Calculated properties

r2SCAN+rVV10 predicts that the ligand transfer F* + HCOOH → HCOO* + HF, which hands HCOO to a top Al atom (originally bonded to 2 O and 2 F) on amorphous Al2O3 with 7.2×10¹⁴ F atoms/cm² (1.11 nm² cell) (remark: one patch of a glass that a learned potential made; the ligand ends on another atom; the surface is metastable, as it has a lower form) has a zero-point energy correction to the reaction energy, from separated reactants to separated products of -0.06 eV.